{"compound": "Cs2BaSnTe4", "space_group": "I-42m, #121", "method": "DD-r²SCANH with spin-orbit coupling", "excess of the least direct gap over the band gap by DD-r2SCANH [eV]": 0.29}
{"compound": "Cs2MoSe4", "space_group": "Pnma, #62", "method": "DD-r²SCANH with spin-orbit coupling", "excess of the least direct gap over the band gap by DD-r2SCANH [eV]": 0.00}
{"compound": "NaBrCl2", "space_group": "R-3m", "method": "DD-r²SCANH with spin-orbit coupling", "excess of the least direct gap over the band gap by DD-r2SCANH [eV]": 0.16}
{"compound": "CuScS2", "space_group": "P3m1, #156", "method": "DD-r²SCANH with spin-orbit coupling", "excess of the least direct gap over the band gap by DD-r2SCANH [eV]": 0.71}
{"compound": "defect chalcopyrite CdGa2S4", "method": "DD-r²SCANH with spin-orbit coupling", "excess of the least direct gap over the band gap by DD-r2SCANH [eV]": 0.00}
{"compound": "NdAl3(BO3)4", "space_group": "R32", "method": "DD-r²SCANH", "remark": "4f levels left out", "excess of the least direct gap over the band gap by DD-r2SCANH [eV]": 0.11}
{"compound": "NaNbSiO5", "space_group": "Cc, #9", "method": "DD-r²SCANH with spin-orbit coupling", "excess of the least direct gap over the band gap by DD-r2SCANH [eV]": 0.00}
{"compound": "alpha-Na3PS4", "method": "DD-r²SCANH", "excess of the least direct gap over the band gap by DD-r2SCANH [eV]": 0.00}